- Ag$_{2}$ZnSiSTe$_{3}$ [Cm], at the lattice parameters of Ag$_{2}$CdSiSTe$_{3}$: DFT-PBEsol (remark: doubtful: the gap is so narrow that the bands may be crossed or inverted) theoretical energy band gap 0.09 eV
- LiInAs [P$\bar{3}$m1]: DFT-PBEsol polycrystalline shear modulus in the Voigt-Reuss-Hill approximation 27.68 GPa, aggregate Young's modulus Y (VRH) 68.62 GPa, c$_{11}$ 83.87 GPa, c$_{12}$ 21.36 GPa, c$_{13}$ 25.05 GPa, c$_{33}$ 84.23 GPa
- LuCuSe2 [C2/m]: DFT-PBEsol V/N 21.3 A^3/atom
- Be$_{2}$C$_{3}$ [Pnnm], +3.6% strain applied along the [010] axis: PET-OMAD-S (machine-learned potential) E$_{strained}$ − E$_{unstrained}$ 7.221 meV per atom, σ$_{uniaxial}$ (tensile > 0) 7.941 GPa
- MgMnPt2 [Pmmm]: DFT-PBEsol D(E) averaged from about 0.4 eV below to about 0.4 eV above E$_{F}$ 0.395 states/eV per atom, maximum spin magnetic moment on a single atom 3.860 Bohr magnetons
- Mo$_{3}$Ag [P2/m]: DFT-PBEsol S-wave velocity of the polycrystalline material 2.362 km/s, elastic Debye temperature θ$_{D}$ 317.1 K
- Rb$_{2}$LiIrCl$_{6}$ [I4/m]: DFT-r2SCAN (remark: doubtful; without LO-TO splitting) highest Γ-point phonon frequency 334 1/cm
- RbAg$_{2}$RhF$_{6}$ [R$\bar{3}$]: DFT-PBEsol lowest q = 0 optical phonon frequency ν$_{opt}$ (minus sign if imaginary) 57.76 1/cm, average high-frequency dielectric constant 3.187, orientationally averaged refractive index in the long-wavelength limit 1.785, double refraction (n$_{e}$ − n$_{o}$) -0.020
- Sc$_{3}$BiSeTe$_{5}$ [Cm]: r2SCAN+SOC theoretical energy band gap 0.68 eV
- HfZrCu [I4mm]: PET-MAD-S 1.6 (machine-learned potential) lowest q = 0 optical phonon frequency ν$_{opt}$ (minus sign if imaginary) 138.5 1/cm
- Sr2SSe [R3m]: DD-r2SCANH theoretical E$_{g}$ (direct) 4.387 eV
- ScTlSnBr$_{6}$ [P312]: SCAN0 theoretical E$_{g}$ (direct) 4.607 eV
- Ca$_{2}$Pd$_{2}$Zn [Immm]: DFT-HSE06 theoretical energy band gap 0.00 eV
- Zr$_{4}$Si$_{2}$CN [P$\bar{3}$m1]: DFT-r2SCAN V/N 15.8 A^3/atom
- Na$_{2}$Ca$_{2}$PAs [P4mm]: PET-OMat-S (machine-learned potential) formation enthalpy -0.74 eV atom⁻¹
- NaLiAg2HfS4 [P-42m]: vdW-DF3-opt1 V/N 24.0 A^3/atom
- Cd$_{2}$HgZnSe$_{4}$ [Cm], (001)-plane biaxial strain: +1.6%: DFT-r2SCAN V/N 27.7 A^3/atom
- KCs2P [Fm-3m]: DFT-PBEsol formation enthalpy -0.09 eV atom⁻¹
- rubidium hydrogen selenide (RbHSe) [P$\bar{1}$]: DFT-PBEsol V/N 28.1 A^3/atom
- SrPt$_{2}$Zn$_{3}$ [P6/mmm]: SevenNet-l3i5 (machine-learned potential) lowest q = 0 optical phonon frequency ν$_{opt}$ (minus sign if imaginary) 78.65 1/cm
- BaIr$_{2}$Cd [R$\bar{3}$m]: DFT-r2SCAN (remark: doubtful) Fermi velocity averaged over the Fermi surface 3.322 10⁵ m/s
- lithium hexafluoroniobate (LiNbF$_{6}$) [C2/m]: DFT-HSE06 theoretical energy band gap 7.46 eV
- MoRu$_{2}$Ag [P4/mmm]: MACE-MPA-0 (machine-learned potential) incompressibility 166 GPa
- yttrium(III) selenide (Y$_{2}$Se$_{3}$) [C2/c]: GW (G₀W₀@r2SCAN) theoretical E$_{g}$ (direct) 2.548 eV
- Cd$_{2}$Zn$_{3}$SeTe$_{4}$ [R3m]: HISS theoretical E$_{g}$ (direct) 1.745 eV
- TlCdFCl$_{2}$ [P2$_{1}$/m]: r2SCAN+rVV10 theoretical E$_{g}$ (direct) 4.082 eV
- W2IrCu [Fmmm]: optB88-vdW D(E) averaged from about 0.4 eV below to about 0.4 eV above E$_{F}$ 0.930 states/eV per atom
- Ti$_{3}$SO$_{5}$ [P31m]: RPA@r2SCAN formation enthalpy -2.74 eV atom⁻¹
- Rb5AgO2Te [P4/mmm]: DFT-PBEsol c$_{44}$ 6.41 GPa, frequency of the highest optical mode at Γ in the computed cell 526.2 1/cm, isotropic Poisson ratio (VRH) 0.308, longitudinal wave speed c$_{L}$ in a polycrystal 2.983 km/s, S-wave velocity of the polycrystalline material 1.571 km/s, elastic Debye temperature θ$_{D}$ 162.8 K
- AlB$_{3}$P$_{2}$Bi$_{2}$ [Cmm2]: PET-OMat-S (machine-learned potential) V/N 18.4 A^3/atom
- RbCsSc2S4 [P-6m2]: MN12-SX theoretical E$_{g}$ (direct) 3.226 eV
- Mg$_{2}$CdHgSe$_{4}$ [Pm], (100)-plane biaxial strain: +0.5%: DFT-r2SCAN E$_{strained}$ − E$_{unstrained}$ 0.276 meV per atom, mean in-plane stress (negative in compression) 0.302 GPa